Simulation summary

1. WTl₂Cl₄Br₂ (C2/m), neutral vacancy on the Br sublattice, supercell of 36 atoms: DFT-PBEsol DOS near EF (about ±0.4 eV) 0.796 states/eV per atom
2. Pd3CuO6 (R3), neutral Cu-on-Pd antisite (site 1 of 3), 40-atom cell: DFT-r2SCAN DOS near EF (about ±0.4 eV) 0.549 states/eV per atom